| Compound | Case | Method | Remark | Spin-only total magnetic moment of the supercell, charge state 0 [Bohr magnetons] |
|---|---|---|---|---|
| Ga dangling bond (backed by two As and one O) with added SH near the interface of Al2O3 on Ga-terminated GaAs(001) | 0.7 Å below interface 1 on the GaAs side, top Al2O3/cation-terminated GaAs(001) interface | HSE06 | one site in one model; the passivant also bonds to other atoms | 0.00 |